Simulation summary

HSE06-D3(BJ)//r2SCAN+rVV10 gives the etch step (*NH)SiF(CH3)2 + HCl(g) → *NH2 + SiClF(CH3)2(g) (HCl breaking the last Si-N back bond) on hydroxylated α-cristobalite SiO2(101) (4.9 OH/nm², single silanols) (simulation cell of 1.63 nm²) (remark: r2SCAN+rVV10 missed its lab check on barriers; a higher saddle may lie on the way; the saddle covers only a later part of the step; the saddle covers only part of the step) a ΔE‡_rev (adsorbed products → TS) of 0.68 eV.
RPBE//r2SCAN+rVV10 gives the reaction AlCl3(g) → AlCl2* + Cl* (dissociative adsorption) at the two atoms of one dimer (bare Si and bare Si) on otherwise H-covered 3C-SiC(001)-2×1 (1.52 nm² cell) (remark: r2SCAN+rVV10 missed its lab check on barriers; a higher saddle may lie on the way; the saddle covers only a later part of the step; the saddle covers only part of the step) an Ea,rev of 0.05 eV.
r2SCAN+rVV10 predicts that an O vacancy near the interface of monoclinic HfO2(001) on amorphous SiO2 (0.5 Å into the monoclinic HfO2 from interface 2, total charge 0, reaction: the O vacancy + H2 → 2 H on its cations) (remark: one path at one site in one model; not checked against measurements) has an Ea,rev of 2.51 eV.
RPBE//r2SCAN+rVV10 gives the reaction C3H8(g) → CH(CH3)2* + H* (dissociative adsorption; CH(CH3)2 goes to the In adatom and H to the In rest atom) at an adatom and the nearest rest atom (bare In and bare In) on clean (2×2)-reconstructed InN(0001) with indium adatoms (A = 1.30 nm² per surface cell) (remark: r2SCAN+rVV10 missed its lab check on barriers; the path was followed in a higher electronic state) an Ea,rev of 1.59 eV.
rev-vdW-DF2//r2SCAN+rVV10 gives the etch step *Al + *OH + HCl(g) + H2O(g) → *Al-Cl + H2O(g) + H2O(g) (HCl turning OH into H2O, with H2O as the proton's relay) on AlN(10-10) facet whose top Al atoms each carry one OH and whose top N atoms each carry one H (simulation cell of 0.93 nm²) (remark: not checked against measurements; a higher saddle may lie on the way; the saddle covers only a later part of the step; the saddle covers only part of the step; the surface is metastable, as it has a lower form) an energy barrier for the reverse reaction, starting from an intermediate of 0.64 eV.
r2SCAN+rVV10 predicts that the reaction Ti(NMe2)4 → Ti(NMe2)3* + NMe2* (dissociative adsorption) on uncovered InAs(110) surface (A = 1.57 nm² per surface cell) (remark: this method missed its lab check on barriers; a higher saddle may lie on the way; the saddle covers only a later part of the step; the saddle covers only part of the step) has an Ea,rev of 0.10 eV.
rev-vdW-DF2//r2SCAN+rVV10 predicts that the etch step (*Si)3Si(OH) + HCl(g) → (*Si)2SiCl(OH) + *SiH (HCl breaking the Si-Si back bond) on (111) face of silicon with all top-layer atoms singly terminated by OH (simulation cell of 1.15 nm²) (remark: r2SCAN+rVV10 missed its lab check on barriers; a higher saddle may lie on the way; a lower path may exist; the saddle covers only a later part of the step; the saddle covers only part of the step) has an Ea,rev of 0.98 eV.
rev-vdW-DF2//r2SCAN+rVV10 predicts that the etch step *OH + *OH → *O + H2O(g) (H2O forming from OH and a neighbouring OH; once the site has reacted with 2 HCl) on bare (110) facet of IrO2 (surface area of 1.20 nm² per cell) (remark: not checked against measurements; its electronic state is in doubt; the initial surface may have a lower form) has a barrier for the reverse step, starting from the adsorbed products of 1.15 eV.
HISS predicts that an O vacancy near the interface of SiO2 on the polar faces of 4H-SiC (5.2 Å into the amorphous SiO2 from interface 1, the Si face, (0001), of 4H-SiC against SiO2, total charge 0, reaction: Si-Si + NH3 → Si-NH2 + H-Si) (remark: one path at one site in one model; an end point may not be fully relaxed; not checked against measurements) has an Ea,rev of 2.55 eV.
r²SCAN predicts that a Si dangling bond (backed by two Si and one Ge, a model of the Pb1 centre) near the interface of SiO2 on strained Si0.5Ge0.5(001), lattice-matched in-plane to Si (1.0 Å into the Si0.5Ge0.5 from interface 1, total charge 0, reaction: Si• + H2O → Si-OH + H) (remark: one path at one site in one model; the released atom ends up bonded, not free; an end point may not be fully relaxed; the products have a lower arrangement; the end differs between HSE06 and r2SCAN; not checked against measurements) has an Ea,rev of 0.92 eV and an energy of reaction (final minus initial state) of 0.84 eV.
rev-vdW-DF2//r2SCAN+rVV10 gives the reaction MoO2Cl2 → MoO2Cl* + Cl* (dissociative adsorption) on uncovered Pt(111) surface (A = 1.07 nm² per surface cell) (remark: r2SCAN+rVV10 missed its lab check on barriers; a higher saddle may lie on the way; a lower path may exist; its electronic state is in doubt; the saddle covers only a later part of the step; the saddle covers only part of the step; the saddle may be that of another motion) an Ea,rev of 0.02 eV.
HSE06-D3(BJ)//r2SCAN+rVV10 gives the reaction ZnEt2 → ZnEt* + Et* (dissociative adsorption) on monolayer MoS2, with one top S in 16 missing (A = 1.40 nm² per surface cell) (remark: r2SCAN+rVV10 missed its lab check on barriers; a structure isn't fully relaxed) an Ea,rev of 0.07 eV.
HSE predicts that a Si dangling bond (backed by three Si) near the interface of Al2O3 on Si(001) (0.9 Å into the Si from interface 1, the upper (001) face of Si against Al2O3, total charge +1, reaction: Si-H → bare Si + H in a nearby bond) (remark: one path at one site in one model; the products have a lower arrangement; this method missed its lab check) has an Ea,rev of 0.46 eV.
r2SCAN+rVV10 gives the reaction NH3(g) + H* → NH2* + H2(g) (exchange with a surface group; the molecule's H atom bonds to the surface group's H atom, and the rest of the molecule stays on the surface) at a surface Ga atom on otherwise bare GaN(11-20) (A = 1.14 nm² per surface cell) (remark: not checked against measurements; a higher saddle may lie on the way; the barrier may be largely the molecule's release from another site; the saddle covers only a later part of the step; the saddle covers only part of the step) a ΔE‡_rev (adsorbed products) of 0.04 eV.
HSE06-D3(BJ)//r2SCAN+rVV10 predicts that the etch step (*N)2(*NH)Si(NH2) + HF(g) → (*N)(*NH)SiF(NH2) + *NH (HF breaking the Si-N back bond (to *N), with a neighbouring group of the surface as the proton's relay) on amorphous Si3N4 with 4.3 NH2 and 4.3 NH per nm² (at the Si that starts bonded to N at 1.71, N at 1.71, N at 1.81 and N at 1.85 Å, whose 1.85 Å bond breaks, 1.16 nm² cell) (remark: r2SCAN+rVV10 missed its lab check on barriers; a higher saddle may lie on the way; its edge-sharing tetrahedra may be unusually reactive; one patch of a glass that a learned potential made; one site of one small amorphous model; the saddle covers only a later part of the step; the saddle covers only part of the step; the surface is metastable, as it has a lower form) has an Ea,rev of 2.28 eV.
r²SCAN predicts that a near-interface O vacancy in Al2O3/4H-SiC(0001) (3.4 Å into the amorphous Al2O3 from interface 1, the Si face, (0001), of 4H-SiC against Al2O3, total charge +1, reaction: H in the O vacancy → the vacancy + H on a nearby anion) (remark: one path at one site in one model; may include a change elsewhere in the stack; more than one step, with one saddle converged; the products have a lower arrangement; not checked against measurements) has an Ea,rev of 1.23 eV.
HSE06+D3(BJ) gives an O-Hf3 dangling bond near the amorphous-HfO2/monolayer-WS2 heterointerface (1.8 Å into the amorphous HfO2 from interface 1, total charge 0, reaction: O-H + H′2 → O-H′ + HH′) (remark: one path at one site in one model; an end point may not be fully relaxed; more than one step, with one saddle converged; not checked against measurements) an Ea,rev of 1.06 eV.
rev-vdW-DF2//r2SCAN+rVV10 gives the reaction C2H5* → H* + C2H4(g) (β-hydride elimination; the group's β H atom goes to a surface P atom that is bonded to its site) at two bonded surface atoms (In-C2H5 and bare P) on otherwise clean InP(111)A-(2×2) (A = 1.80 nm² per surface cell) (remark: not checked against measurements) a ΔE‡_rev (adsorbed products) of 0.42 eV.
r2SCAN+rVV10 predicts that the reaction OH* + MeSO3H → O3SMe* + H2O (surface group's replacement) on hydroxylated cubic bixbyite In2O3(111) with 3.4 bridging OH groups per nm² (A = 1.78 nm² per surface cell) (remark: not checked against measurements; a barrierless path may exist; a higher saddle may lie on the way; a lower path may exist; the product isn't quite the equation's; the saddle covers only a later part of the step; the saddle covers only part of the step) has a ΔE‡_rev (adsorbed products) of 0.35 eV.
r2SCAN+rVV10 predicts that the ligand transfer O* + COF2 → O-COF* + F*, which hands F to a top Al atom (originally bonded to 3 O) on bare amorphous Al2O3 (1.11 nm² cell) (remark: not checked against measurements; a higher saddle may lie on the way; one patch of a glass that a learned potential made; the saddle covers only a later part of the step; the saddle covers only part of the step) has a reverse reaction barrier of 1.13 eV.
HSE predicts that a Ga dangling bond back-bonded to three As atoms near the HfO2/GaAs(110) interface (1.0 Å into the GaAs from interface 1, the upper (110) face of GaAs against HfO2, total charge +1, reaction: Ga-H → bare Ga + H in a nearby bond) (remark: one path at one site in one model; the bonds that change differ from those named; not checked against measurements) has an Ea,rev of 0.28 eV.
RPBE//r2SCAN+rVV10 gives the etch step (*Ge)(*GeH)GeI2 + HI(g) → (*Ge)GeI3 + *GeH2 (HI breaking the Ge-Ge chain bond; once the site has reacted with 1 HI) on H/Ge(110) at a coverage of one H on every top-layer Ge atom (simulation cell of 1.36 nm²) (remark: r2SCAN+rVV10 missed its lab check on barriers; a higher saddle may lie on the way; a lower path may exist; other bonds change too; the saddle covers only a later part of the step; the saddle covers only part of the step) an Ea,rev of 1.83 eV.
HSE06-D3(BJ)//r2SCAN+rVV10 predicts that the reaction In (adatom) + Sb (top layer) → In (top layer) + Sb (adatom) (an adatom's exchange into the top layer) on clean Si(001)-2×1 terminated by a monolayer of Sb (A = 2.36 nm² per surface cell) (remark: not checked against measurements; its electronic state is in doubt) has a reverse activation energy, taken as the largest rise from a minimum to a saddle point of 0.52 eV.
rev-vdW-DF2//r2SCAN+rVV10 gives the reaction OH* + MeSO3H → O3SMe* + H2O (surface group's replacement) on anatase TiO2(001) ALD starting surface with 4.7 terminal hydroxyls (OH) per nm² (A = 1.28 nm² per surface cell) (remark: not checked against measurements; a higher saddle may lie on the way; the saddle covers only a later part of the step; the saddle covers only part of the step) a ΔE‡_rev (adsorbed products) of 0.08 eV.